At the r2SCAN0 level, rhombohedral ordered In₀.₅Ga₀.₅S₀.₅Se₀.₅ [R3m, no. 160] (biaxial ε_∥ = +1.6%, (0001) plane) shows a calculated direct gap E_g,dir of 2.115 eV.